First-principles data

With r²SCAN, we obtain for PrAlH6 (space group R-3m, no. 166) (remark: 4f levels left out) a pressure coefficient of the band gap dE_g/dP of 19.1 meV/GPa, a theoretical derivative of the band gap with respect to ln V of -1.36 eV, a theoretical volume deformation potential of the minimum direct band gap of -0.55 eV and a K of 71.0 GPa.

Calculations on Mg2P2Se6 (space group R-3, no. 148) with r2SCAN+rVV10 yield a pressure coefficient of the band gap dE_g/dP of -13.3 meV/GPa, a theoretical derivative of the band gap with respect to ln V of 0.30 eV, a theoretical volume deformation potential of the minimum direct band gap of 0.29 eV and a K of 22.8 GPa.

With r2SCAN+rVV10, we obtain for ordered AlSb0.5P0.5 (space group I-42d, no. 122) a pressure coefficient of the band gap dE_g/dP of -20.3 meV/GPa, a theoretical derivative of the band gap with respect to ln V of 1.48 eV, a theoretical volume deformation potential of the minimum direct band gap of 1.48 eV and a K of 72.6 GPa.

Calculations on RbPb (space group I4_1/acd, no. 142) with r²SCAN yield a pressure coefficient of the band gap dE_g/dP of 86.2 meV/GPa, a theoretical derivative of the band gap with respect to ln V of -0.99 eV, a theoretical volume deformation potential of the minimum direct band gap of 2.01 eV and a K of 11.5 GPa.

With r²SCAN, we obtain for Bi2(SeO3)3 (space group P21/c) a pressure coefficient of the band gap dE_g/dP of 17.6 meV/GPa, a theoretical derivative of the band gap with respect to ln V of -0.49 eV, a theoretical volume deformation potential of the minimum direct band gap of 1.15 eV and a K of 27.9 GPa.

With r²SCAN, we obtain for PdInTaO6 (space group P4_2nm, no. 102) a pressure coefficient of the band gap dE_g/dP of 16.6 meV/GPa, a theoretical derivative of the band gap with respect to ln V of -3.56 eV, a theoretical volume deformation potential of the minimum direct band gap of -5.63 eV and a K of 214 GPa.

Calculations on K3BiO3 (space group I-43m, no. 217) with r²SCAN yield a pressure coefficient of the band gap dE_g/dP of -10.5 meV/GPa, a theoretical derivative of the band gap with respect to ln V of 0.31 eV, a theoretical volume deformation potential of the minimum direct band gap of 0.33 eV and a K of 29.3 GPa.

With r²SCAN, we obtain for Sr3CaNb2O9 (space group P2_1/c, no. 14) a pressure coefficient of the band gap dE_g/dP of 8.7 meV/GPa, a theoretical derivative of the band gap with respect to ln V of -1.13 eV, a theoretical volume deformation potential of the minimum direct band gap of -0.89 eV and a K of 130 GPa.

Calculations on stannite copper manganese tin selenide with r²SCAN yield a pressure coefficient of the band gap dE_g/dP of 30.1 meV/GPa, a theoretical derivative of the band gap with respect to ln V of -1.82 eV, a theoretical volume deformation potential of the minimum direct band gap of -1.82 eV, a relative change in magnetic moment per unit volumetric strain, (dM/M)/(dV/V) of 0.11 and a K of 60.6 GPa.

With r²SCAN, we obtain for Cu2CdGeSe3S (space group Cm, no. 8) a pressure coefficient of the band gap dE_g/dP of 48.6 meV/GPa, a theoretical derivative of the band gap with respect to ln V of -3.25 eV, a theoretical volume deformation potential of the minimum direct band gap of -3.25 eV and a K of 66.9 GPa.

In the lab, TiO2 (rutile, P42/mnm) shows a pressure slope of the gap of 11.7 meV/GPa (298 K, direct forbidden edge) and a bulk modulus of 210 GPa (298 K). Calculations on titanium dioxide (space group C2/m, no. 12) with r²SCAN yield a pressure coefficient of the band gap dE_g/dP of 8.3 meV/GPa, a theoretical derivative of the band gap with respect to ln V of -1.30 eV, a theoretical volume deformation potential of the minimum direct band gap of -0.99 eV and a K of 158 GPa.

With r²SCAN, we obtain for ordered Ba0.5Sr0.5HfO3 (space group I-42m, no. 121) a pressure coefficient of the band gap dE_g/dP of 21.7 meV/GPa, a theoretical derivative of the band gap with respect to ln V of -3.53 eV, a theoretical volume deformation potential of the minimum direct band gap of -3.40 eV and a K of 163 GPa.

With r2SCAN+rVV10, we obtain for FrYTe2 (space group R-3m) a pressure coefficient of the band gap dE_g/dP of -89.2 meV/GPa, a theoretical derivative of the band gap with respect to ln V of 2.75 eV, a theoretical volume deformation potential of the minimum direct band gap of 0.80 eV and a K of 30.8 GPa.

Calculations on Sn6SiO8 (space group P63mc) with r²SCAN yield a pressure coefficient of the band gap dE_g/dP of -89.2 meV/GPa, a theoretical derivative of the band gap with respect to ln V of 3.50 eV, a theoretical volume deformation potential of the minimum direct band gap of 3.43 eV and a K of 39.3 GPa.

Calculations on potassium tetracyanopalladate(II) (space group P2_1/c, no. 14) with r²SCAN yield a pressure coefficient of the band gap dE_g/dP of -65.7 meV/GPa, a theoretical derivative of the band gap with respect to ln V of 0.81 eV, a theoretical volume deformation potential of the minimum direct band gap of 0.81 eV and a K of 12.4 GPa.

Calculations on ordered Ba2AuAs0.5P0.5 (space group P2/m, no. 10) with r2SCAN+rVV10 yield a pressure coefficient of the band gap dE_g/dP of 9.8 meV/GPa, a theoretical derivative of the band gap with respect to ln V of -0.28 eV, a theoretical volume deformation potential of the minimum direct band gap of -0.20 eV and a K of 28.9 GPa.

With r²SCAN, we obtain for Na2PdS2 (space group Cmc21) a pressure coefficient of the band gap dE_g/dP of 10.9 meV/GPa, a theoretical derivative of the band gap with respect to ln V of -0.45 eV, a theoretical volume deformation potential of the minimum direct band gap of -0.70 eV and a K of 41.5 GPa.

With r²SCAN, we obtain for AlSnAsO6 (space group P-31c, no. 163) a pressure coefficient of the band gap dE_g/dP of 56.4 meV/GPa, a theoretical derivative of the band gap with respect to ln V of -12.8 eV, a theoretical volume deformation potential of the minimum direct band gap of -12.4 eV and a K of 226 GPa.

Calculations on lithium triniobate (space group Cm, no. 8) with r²SCAN yield a pressure coefficient of the band gap dE_g/dP of 21.4 meV/GPa, a theoretical derivative of the band gap with respect to ln V of -2.58 eV, a theoretical volume deformation potential of the minimum direct band gap of -2.89 eV and a K of 120 GPa.

Calculations on ordered Sr0.2Ca0.8Te (space group I4/mmm, no. 139) with r2SCAN+rVV10 yield a pressure coefficient of the band gap dE_g/dP of -69.7 meV/GPa, a theoretical derivative of the band gap with respect to ln V of 2.81 eV, a theoretical volume deformation potential of the minimum direct band gap of 2.77 eV and a K of 40.3 GPa.

Calculations on Li2S2O6·2H2O (space group Pnma, no. 62) with r2SCAN+rVV10 yield a pressure coefficient of the band gap dE_g/dP of 48.4 meV/GPa, a theoretical derivative of the band gap with respect to ln V of -1.58 eV, a theoretical volume deformation potential of the minimum direct band gap of -1.80 eV and a K of 32.7 GPa.

Calculations on CsTl (space group Fddd, no. 70) with r²SCAN yield a pressure coefficient of the band gap dE_g/dP of 33.8 meV/GPa, a theoretical derivative of the band gap with respect to ln V of -0.34 eV, a theoretical volume deformation potential of the minimum direct band gap of -1.23 eV and a K of 10.0 GPa.

Calculations on Cd2BeO3 (space group Cmc2_1, no. 36) with r²SCAN yield a pressure coefficient of the band gap dE_g/dP of 9.1 meV/GPa, a theoretical derivative of the band gap with respect to ln V of -1.25 eV, a theoretical volume deformation potential of the minimum direct band gap of -1.90 eV and a K of 138 GPa.

Calculations on yttrium(III) telluride (space group R-3, no. 148) with r2SCAN+rVV10 yield a pressure coefficient of the band gap dE_g/dP of -102 meV/GPa, a theoretical derivative of the band gap with respect to ln V of 3.57 eV, a theoretical volume deformation potential of the minimum direct band gap of 3.63 eV and a K of 35.1 GPa.

Calculations on O1-nickel dioxide (space group P-3m1, no. 164) with r2SCAN+U+rVV10 yield a pressure coefficient of the band gap dE_g/dP of -75.4 meV/GPa, a theoretical derivative of the band gap with respect to ln V of 3.27 eV, a theoretical volume deformation potential of the minimum direct band gap of 2.53 eV and a K of 43.4 GPa.

Calculations on C22H30FeO4 (space group P-1, no. 2) with r2SCAN+rVV10 yield a pressure coefficient of the band gap dE_g/dP of 30.5 meV/GPa, a theoretical derivative of the band gap with respect to ln V of -0.34 eV, a theoretical volume deformation potential of the minimum direct band gap of -0.34 eV and a K of 11.1 GPa.

With r2SCAN+U, we obtain for MgMoF6 (space group R-3) a pressure coefficient of the band gap dE_g/dP of 35.9 meV/GPa, a theoretical derivative of the band gap with respect to ln V of -0.62 eV, a relative change in magnetic moment per unit volumetric strain, (dM/M)/(dV/V) of 0.00 and a K of 17.2 GPa.

Calculations on Nd2MgTiO6 (space group P21/c) with r²SCAN (remark: 4f levels left out) yield a pressure coefficient of the band gap dE_g/dP of 14.2 meV/GPa, a theoretical derivative of the band gap with respect to ln V of -2.36 eV and a K of 166 GPa.

With r²SCAN, we obtain for K2Cu2GeS4 (space group P2/c) a pressure coefficient of the band gap dE_g/dP of 68.4 meV/GPa, a theoretical derivative of the band gap with respect to ln V of -2.54 eV, a theoretical volume deformation potential of the minimum direct band gap of -2.46 eV and a K of 37.1 GPa.

In experiments on MnS2 (Pa-3), the bulk modulus is 76 GPa (hauerite, static compression). With r²SCAN, we obtain for pyrite-type manganese disulfide a pressure coefficient of the band gap dE_g/dP of -63.9 meV/GPa, a theoretical derivative of the band gap with respect to ln V of 4.21 eV, a theoretical volume deformation potential of the minimum direct band gap of 3.65 eV, a relative change in magnetic moment per unit volumetric strain, (dM/M)/(dV/V) of 0.24 and a K of 65.9 GPa.

With r²SCAN, we obtain for Rb2Zn(H2P2O7)2·2H2O (space group P-1) a pressure coefficient of the band gap dE_g/dP of 79.8 meV/GPa, a theoretical derivative of the band gap with respect to ln V of -1.79 eV, a theoretical volume deformation potential of the minimum direct band gap of -1.91 eV and a K of 22.4 GPa.

With r2SCAN+rVV10, we obtain for C12H11IO4 (space group P-1, no. 2) a pressure coefficient of the band gap dE_g/dP of -146 meV/GPa, a theoretical derivative of the band gap with respect to ln V of 1.57 eV, a theoretical volume deformation potential of the minimum direct band gap of 1.11 eV and a K of 10.8 GPa.